Calculated properties

According to HSE06, InZnLaCa (space group Imm2, No. 44) has a volume of 28.3 Å^3/atom. According to mTASK, Ga<sub>3</sub>In<sub>3</sub>SbAs<sub>5</sub> (space group Pmm2, No. 25) has a directionally averaged hole effective mass (harmonic mean) of 0.093 m_e. At the PBEsol level, SrBa<sub>2</sub>B<sub>2</sub>O<sub>6</sub> (space group R-3m, No. 166) (remark: without LO-TO splitting) shows a highest Γ-point phonon frequency of 1214 cm⁻¹. At the MACE-MPA-0 (machine-learned potential) level, Pd<sub>2</sub>LaMgGe (space group I-4m2, No. 119) shows a volume of 20.6 Å^3/atom. At the PBEsol level, Pb<sub>4</sub>GeCSn<sub>2</sub> (space group R3m, No. 160) shows a ΔE<sub>f</sub> of 0.62 eV per atom. According to PBEsol, PbRbSbBr<sub>4</sub>Cl<sub>2</sub> (space group C2, No. 5) has an average electron effective mass of 0.64 m_e. When InN (P63mc) is measured, the band gap is 0.7 eV (wurtzite, 298 K, approximate). According to HSE12s, wurtzite InN (space group P63mc) has a computed E<sub>g</sub> of 0.82 eV. At the r2SCAN level, Zn<sub>2</sub>Pb<sub>3</sub>Se<sub>2</sub>Te<sub>3</sub> (space group R3m, No. 160) (lattice parameters set to Hg<sub>3</sub>Zn<sub>2</sub>Se<sub>2</sub>Te<sub>3</sub> values) shows a computed E<sub>g</sub>^dir of 0.852 eV. According to MS-PBEl, CaLi<sub>2</sub>OS (space group P4/mmm, No. 123) has a directionally averaged hole effective mass (harmonic mean) of 0.778 m_e. According to HSE06, GaCsSbH (space group P3m1, No. 156) has a volume of 28.6 Å^3/atom. According to r2SCAN, Ag<sub>2</sub>La<sub>2</sub>Sr<sub>2</sub>Se<sub>5</sub>S (space group C2/m, No. 12) has a directionally averaged hole effective mass (harmonic mean) of 0.467 m_e, a frequency of the highest optical mode at Γ in the computed cell of 242.2 cm⁻¹ and an energy of mixing ΔE<sub>mix</sub> (reference states: SrLaAgSe<sub>3</sub> and SrLaAgS<sub>3</sub>, both in space group C2/m) of 8.120 meV/atom. According to MACE-MPA-0+D3(BJ) (machine-learned potential), HfZn<sub>2</sub>O<sub>4</sub> (space group C2/m, No. 12) (biaxially strained by -0.5% in the (010) plane) (remark: without LO-TO splitting) has a highest Γ-point phonon frequency of 716 cm⁻¹. According to r2SCAN, PtRu<sub>2</sub> (space group R32, No. 155) has a 300 K lattice-scattering resistivity in the basal plane of 26.48 μΩ-cm, a phonon-limited resistivity along the c axis at 300 K of 20.03 μΩ-cm, an electron-phonon coupling constant λ of 0.611 and a mean free path of electrons at 300 K of 3.712 nm. At the r2SCAN+D3(BJ) level, Mg2ScNbO6 (space group R3) shows a computed E<sub>g</sub> of 4.28 eV. At the r2SCAN level, ZrHfO<sub>4</sub> (space group P-4m2, No. 115) (sheared by +4.5% between the [001] and [110] axes) (remark: without LO-TO splitting) shows a highest Γ-point phonon frequency of 669 cm⁻¹. According to MS-PBEl, CoRhCaP<sub>2</sub> (space group I-4m2, No. 119) has a density of electronic states g(E) within roughly 0.2 eV on either side of the Fermi level of 0.449 states/eV per atom, a spin polarization P close to the Fermi level of 32.42 % and a largest local magnetic moment (spin contribution) of 0.980 Bohr magnetons.